DFT results

formula, symmetry, functional, result
Sr2YPd4Sn3, P-4m2, r2SCAN meta-GGA, elastic constant (C44) 7.8 GPa
orthorhombic Ca3SiO, "Pnma, #62", HSE06 + SOC, "undoped Seebeck coefficient (c, 300 K) -43 μV/K"